Within r²SCAN ΔSCF on r²SCAN+rVV10 geometries, a surface O atom (bonded to 3 Hf, and to W of the adsorbate; 1.3 Å below the adsorbate-free surface's top heavy atom) beside the adsorbed product of the step O-H* + W(NtBu)2(NMe2)2 → O-W(NtBu)2(NMe2)* + HNMe2 on surface-hydroxylated m-HfO2(-111) (2.3 OH_t and 2.3 OH_br per nm²) (coverage 0.76 per nm²) (remark: its lab check passed, but had no case like this; the product may have lower forms) is found to have an O 1s BE (vs. E_vac of the adsorbate-free surface, one-point calibration to experiment) of 535.12 eV, an O 1s core-level shift with respect to the substrate line of -0.08 eV, an O 1s BE shift from the substrate line (initial-state part only) of -0.03 eV and a final-state contribution to the O 1s core-level shift relative to the substrate peak of -0.05 eV.

A surface O atom (bonded to Si, and to In of the adsorbate; accepting an H bond from O; 0.4 Å below the adsorbate-free surface's top heavy atom) beside the adsorbed product of the step O-InEt2* + O3 → O-InEt(OOOEt)* (earlier: InEt3 binds at O-H and loses Et as C2H6) on silanol-terminated SiO2 (α-cristobalite, (101) face) with 4.9 single ≡Si–OH sites per nm² (coverage 0.61 per nm²) was studied in r²SCAN ΔSCF on r²SCAN+rVV10 geometries (remark: its lab check passed, but had no case like this; the product may have lower forms), where its O 1s BE (vs. E_vac of the adsorbate-free surface, one-point calibration to experiment) equals 536.46 eV, its O 1s core-level shift with respect to the substrate line equals -1.51 eV, its O 1s BE shift from the substrate line (initial-state part only) equals -0.78 eV and its final-state contribution to the O 1s core-level shift relative to the substrate peak equals -0.73 eV.

An O atom (in C4CrO4; bonded to C; one of 3 alike) of reacted Cr(CO)6 (split into C4CrO4 (on Ir), CO2 (with O from the slab, with no bond to the surface) and CO (on Ir)) on Ir(111), with a quarter layer of O in fcc hollows (2×2) (coverage 0.98 per nm²) was studied in PBEsol ΔSCF on r²SCAN+rVV10 geometries (remark: its lab check passed, but had no case like this; other products may be lower), where its O 1s core-level binding energy (CLBE, Fermi-level reference, aligned to one measured peak) equals 532.06 eV.

Within r²SCAN ΔSCF on r²SCAN+rVV10 geometries, a surface O atom (bonded to 2 Al, and to Zr of the adsorbate; 0.7 Å below the adsorbate-free surface's top heavy atom) beside reacted Zr(NMe2)4 (turned into C8H25N4Zr (with H from the slab, on O)) on a-Al2O3 functionalized with OH at 7.2 groups/nm² (coverage 0.45 per nm²) (remark: its lab check passed, but had no case like this; one small patch, and a learned potential made the glass; the surface is metastable, as it has a lower form; other products may be lower) is found to have an O 1s BE (vs. E_vac of the adsorbate-free surface, one-point calibration to experiment) of 535.38 eV, an O 1s core-level shift with respect to the substrate line of -0.66 eV, an O 1s BE shift from the substrate line (initial-state part only) of -0.41 eV and a final-state contribution to the O 1s core-level shift relative to the substrate peak of -0.25 eV.

A surface O atom (bonded to 2 Zr, and to Ga of the adsorbate; level with the adsorbate-free surface's top heavy atom) beside intact adsorbed GaEt3 on pristine monoclinic ZrO2(-111) (coverage 0.75 per nm²) was studied in PBEsol ΔSCF on r²SCAN+rVV10 geometries (remark: its lab check passed, but had no case like this), where its O 1s BE (vs. E_vac of the adsorbate-free surface, one-point calibration to experiment) equals 534.87 eV and its O 1s core-level shift with respect to the substrate line equals -0.47 eV.

Within r²SCAN ΔSCF on r²SCAN+rVV10 geometries, a surface O atom (bonded to 2 Ga, and to C of the adsorbate; 0.9 Å above the adsorbate-free surface's top heavy atom) beside intact adsorbed acetic acid on adsorbate-free β-Ga2O3(010) (coverage 0.73 per nm²) (remark: its lab check passed, but had no case like this; the surface is metastable, as it has a lower form; at best metastable, as a reacted form is lower; a bond of the surface opens) is found to have an O 1s BE (vs. E_vac of the adsorbate-free surface, one-point calibration to experiment) of 537.58 eV, an O 1s core-level shift with respect to the substrate line of 1.24 eV, an O 1s BE shift from the substrate line (initial-state part only) of 1.02 eV and a final-state contribution to the O 1s core-level shift relative to the substrate peak of 0.22 eV.

A surface O atom (bonded to 2 Ti, and to Ga of the adsorbate; level with the adsorbate-free surface's top heavy atom) beside intact adsorbed GaEt3 on clean (101)-oriented anatase-type TiO2 surface (coverage 0.86 per nm²) was studied in HSE06 ΔSCF on r²SCAN+rVV10 geometries (remark: its lab check passed, but had no case like this), where its O 1s BE (vs. E_vac of the adsorbate-free surface, one-point calibration to experiment) equals 535.75 eV and its O 1s core-level shift with respect to the substrate line equals 0.11 eV.

An O atom (in C5H7O2; bonded to C, and to Zn of the surface; one of 2 alike) of reacted acetylacetone (enol) (split into C5H7O2 (on Zn) and H (on O)) on hydroxylated wurtzite ZnO(10-10), with 3.0 terminal OH, 3.0 bridging OH and 3.0 H2O per nm² (coverage 0.75 per nm²) was studied in PBEsol ΔSCF on r²SCAN+rVV10 geometries (remark: other products may be lower), where its O 1s BE (vs. E_vac of the adsorbate-free surface, one-point calibration to experiment) equals 535.97 eV and its O 1s core-level shift with respect to the substrate line equals 0.92 eV.

An O atom (bonded to 3 Hf at 2.07 to 2.13 Å; 2.3 Å from the defect's centre; 3.7 Å into the monoclinic HfO2(010) from the electrode's outer plane) at an O vacancy (1.7 Å into the monoclinic HfO2(010) from the electrode's outer plane) in a stack of monoclinic HfO2(010) between Mo(110) electrodes with 5.6 more O per nm² was studied in PBEsol ΔSCF on r²SCAN geometries (remark: atoms' shifts narrowly missed their lab check; one small model of the interface; the oxide's binding energies are probably too high), where its O 1s core-electron binding energy (CEBE) from the Fermi level, with one-line calibration to experiment equals 531.03 eV.

Within r²SCAN ΔSCF on r²SCAN+rVV10 geometries, a surface O atom (bonded to 3 Sn, and to Zn of the adsorbate; 2.1 Å below the adsorbate-free surface's top heavy atom) beside the adsorbed product of the step O-H* + O-ZnEt* → (O)2Zn* + C2H6 (earlier: ZnEt2 binds at O-H and loses Et as C2H6) on hydroxylated SnO2(110) surface of rutile carrying 4.7 terminal plus 4.7 bridging OH per nm² (coverage 0.78 per nm²) (remark: its lab check passed, but had no case like this; the product may have lower forms) is found to have an O 1s BE (vs. E_vac of the adsorbate-free surface, one-point calibration to experiment) of 536.13 eV, an O 1s core-level shift with respect to the substrate line of 0.13 eV, an O 1s BE shift from the substrate line (initial-state part only) of 0.04 eV and a final-state contribution to the O 1s core-level shift relative to the substrate peak of 0.09 eV.